Simulation summary

Within PBEsol, TaIrCu4 in F-43m is found to have a bulk modulus of 238 GPa.
FePdPtAu₅ intermetallic in No. 25 was studied in PET-OMat-S (machine-learned potential) (remark: not the ground state), where its bulk modulus equals 150 GPa.
C₆H₈I₄Hg₂N₂ in No. 2 was studied in HSE06+D3(BJ), where its bulk modulus equals 10 GPa.
V₇Ag intermetallic in No. 229 was studied in PET-OMAD-S (machine-learned potential), where its bulk modulus equals 173 GPa.
Rb2Sn2AsBi in P3m1 was studied in SevenNet-l3i5 (machine-learned potential), where its bulk modulus equals 16 GPa.
Within EAM (force field), Co₃Ag₄Cu intermetallic in No. 10 is found to have a bulk modulus of 141 GPa.
Within SevenNet-0 (machine-learned potential), VZn₇ intermetallic in No. 225 is found to have a bulk modulus of 102 GPa.
Within r2SCAN, Sc₅Ag₄Sn intermetallic in No. 123 is found to have a bulk modulus of 85 GPa.
Within PET-MAD-S 1.6 (machine-learned potential), W₄Mo₃ intermetallic in No. 139 is found to have a bulk modulus of 216 GPa.
Ca₃GeO₅ in No. 215 was studied in rigid-ion Morse (force field), where its bulk modulus equals 93 GPa.
Within SevenNet-0 (machine-learned potential), MoAg₂ intermetallic in No. 71 is found to have a bulk modulus of 134 GPa.
ZrIr₂Pd intermetallic in No. 123 was studied in PBEsol, where its bulk modulus equals 263 GPa.